Computed values

With OFR2, we obtain for MoPtW₂ in Pmmm, #47 a cell volume per atom of 15.5 Å^3/atom.
Calculations on K2NiF4-type Ca₂O₄Si (+2.4% [110] uniaxial strain, lateral dimensions fixed) with PBEsol yield a lowest zone-center optical phonon frequency (negative if imaginary) of 170.0 cm⁻¹, a mean electronic dielectric constant ε∞ of 3.800 and a directionally averaged long-wavelength refractive index of 1.949. When unstrained Ca2O4Si (larnite) is measured, the refractive index is 1.715 (at 589 nm, single tabulated value).
With PBEsol, we obtain for Nb₂Pd in P4/nmm, #129 an E_f of -0.23 eV per atom.
With PBEsol, we obtain for Zr4In2BO in P-3m1 (remark: without LO-TO splitting) a highest-frequency Γ mode without LO–TO splitting of 562 cm⁻¹.
With r²SCAN, we obtain for WVC2 in P-6 a ρab (phonon-limited, 300 K) of 40.90 μΩ-cm, a c-axis resistivity due to electron-phonon scattering at 300 K of 98.18 μΩ-cm, an EPC constant λ of 0.587 and a mean free path le of conduction electrons at 300 K of 3.698 nm.
Calculations on Ca₃GeO₈Sr₃ in C2/m, #12 with SevenNet-0+D3(BJ) (machine-learned potential) yield a G_Hill of 56.18 GPa, a modulus of elasticity (Hill average) of 141.5 GPa, a highest zone-center phonon frequency of the computed cell of 522.6 cm⁻¹, an energy of mixing ΔE_mix (reference states: Ca₆GeO₈ and Sr₆GeO₈, both in space group Fm3̄m) of 30.05 meV atom⁻¹, a VRH Poisson's ratio of 0.260 and a polycrystalline P-wave velocity of 6.411 km/s.
With r²SCAN, we obtain for GeO₁₂Si₂SnSr₄ in P1, #1 a Sn–neighbour distance averaged over the 4 closest atoms of 1.982 Å.
Calculations on Cd₂SSe₂Zn in Imm2, #44 with r²SCAN (remark: doubtful) yield a mean electronic dielectric constant ε∞ of 6.216 and a directionally averaged long-wavelength refractive index of 2.493.
Calculations on AgOSc in P4/nmm, #129 with MACE-MPA-0 (machine-learned potential) (remark: without LO-TO splitting) yield a highest-frequency Γ mode without LO–TO splitting of 476 cm⁻¹.
Calculations on Ru₃Si₂Zr in P6/mmm, #191 with PET-OMat-S (machine-learned potential) (remark: without LO-TO splitting) yield a highest-frequency Γ mode without LO–TO splitting of 464 cm⁻¹.
With PBEsol, we obtain for Cu₃Ti in I4/mmm, #139 (in the unit cell of TiAl₃) a lowest zone-center optical phonon frequency (negative if imaginary) of 49.82 cm⁻¹.
With rev-vdW-DF2, we obtain for InPbTe in R3̄m, #166 a calculated energy gap of 0.00 eV.
Calculations on Ag₂MgS₄Sn in I4̄2m, #121 with PBEsol yield a hole conductivity effective mass (directional harmonic mean) of 0.269 m0, a G_Hill of 15.00 GPa, a modulus of elasticity (Hill average) of 41.58 GPa, a stiffness matrix element C11 of 70.80 GPa and a stiffness matrix element C12 of 56.15 GPa.
Calculations on Cl₄Cu₂Zn in I4̄2m, #121 with PET-OMat-S (machine-learned potential) (remark: without LO-TO splitting) yield a highest-frequency Γ mode without LO–TO splitting of 267 cm⁻¹.
Calculations on Cd4STe3 in Amm2 with Stillinger-Weber (force field) yield a lowest zone-center optical phonon frequency (negative if imaginary) of 57.96 cm⁻¹.
Calculations on Ba₃SSe₂ in P3̄m1, #164 with mTASK yield an effective mass of electrons of 0.45 m0.